Simulation summary

crystal	space group	functional	ΔHf [eV atom⁻¹]
BaY2Si3O10	P21/m	r²SCAN	-3.44
Ce2CoSi2	C2/m	r²SCAN	-0.64
ordered In0.5Al0.5S	P3m1	vdW-DF-cx	-0.73
LiNiNbO4	P4122	HSE	-2.30
stannite-type Cu2CdSiTe4	-	r2SCAN+rVV10	-0.20
NaCuHfSe3	Pnma	r²SCAN	-1.23
Sr2Rh12Sn7	P-6	r²SCAN	-0.47
La2H3O	Pn-3m	r2SCAN+rVV10	-1.53
Ca2In2Te5	P-3m1	rev-vdW-DF2	-0.87
Sc4Ru3Ga	R-3m	r2SCAN+rVV10	-0.65
Ca2SnGe2	P4/mbm	r²SCAN	-0.62
sulvanite-type Cu3TaS4	P-43m	HSE	-0.76